First-principles data

Fe1 Mo1 Ni1 Pt1 (I-4m2), (100) slab, 7.2 Å thick | MACE-MPA-0 (machine-learned potential) | surface energy: 2.36 J/m²
LaPdCuZn (R3m), neutral Zn vacancy, 32-atom cell, from the pure elements | PBEsol | formation energy: 1.49 eV
NiSn6Bi (C2/m), (110) surface, 3.4 Å film | r²SCAN+rVV10 | density of states within about 0.2 eV of the Fermi level: 0.543 states/eV per atom
As1 In4 N1 P2 (Pmm2), neutral H interstitial, relative to the pure elements, supercell of 32 atoms | r2SCAN | formation energy: 0.50 eV
PdNi5Se8 (I-4m2), neutral Pd-on-Se antisite (next to 4 Ni), 28-atom cell, from the pure elements | r2SCAN | formation energy: 1.60 eV
Ga2Al3P4As (Imm2) | rSCAN | hole mass (harmonic mean over directions): 0.289 m_e
tin(II) monofluorophosphate (P2$_{1}$/c), nanosheet, 1L | r²SCAN+rVV10 | mean distance to the nearest neighbour: 1.627 Å | height between the outermost atoms: 4.706 Å | lattice constant a: 4.587 Å | lattice constant b: 6.024 Å
Ag7 Al3 (Pmm2), (110) slab, 7.1 Å thick | r2SCAN | surface energy: 0.82 J/m²
As1 Ga1 In4 Sb4 (I-4m2), (100) slab, 4.5 Å thick | r2SCAN | electron affinity: 3.94 eV
Cd1 F4 Ni1 (Cmmm) | LDA+U (remark: doubtful) | hole mass (harmonic mean over directions): 1.458 m_e
Np1 S2 (P4/nmm), (001) slab, 14.9 Å thick | LDA | density of states within about 0.2 eV of the Fermi level: 2.177 states/eV per atom | spin polarisation near the Fermi level: 86.51 % | largest spin moment on one atom: 3.241 μB
Ca1 Ga2 Sr1, slab model of the (010) surface, about 8 Å thick, orientation given in the ordered crystal's axes, with barium in place of the outermost calcium | r2SCAN | density of states within about 0.2 eV of the Fermi level: 0.772 states/eV per atom
Ge4 Mo1 Nb1 (C2/m) | r2SCAN | density of states within about 0.4 eV of the Fermi level: 0.305 states/eV per atom
CaWO4 (C2/c), Lu substituting for Ca, 1 in 4 | HISS | calculated widest gap near the Fermi level: 3.585 eV | calculated gap between filled and empty levels: 1.897 eV | net spin moment of the cell: 1 μB
B2 Mg1 S4 (I4/m) | PBEsol | elastic constant C13: 8.90 GPa | elastic constant C33: 175.7 GPa | elastic constant C44: 15.47 GPa | Poisson's ratio (Hill average): 0.228 | longitudinal speed of sound in a polycrystal: 5.561 km/s | transverse speed of sound in a polycrystal: 3.300 km/s
Bi2 Hf6 V1 (P31m) | r2SCAN | lattice constant a: 7.824 Å | lattice constant c: 3.738 Å